Within r2SCAN+rVV10, neutral antisite I on the Tl sublattice (I_Tl) in I4MoOTl (space group P1) (28-atom host supercell) (remark: not the ground state) is found to have a total magnetization of the cell of 2 μ_B.

Within PBEsol, a neutral Ni vacancy defect (v_Ni) in D019 trinickel aluminide (24-atom host supercell) (remark: doubtful) is found to have a total magnetization of the cell of 2.424 μ_B.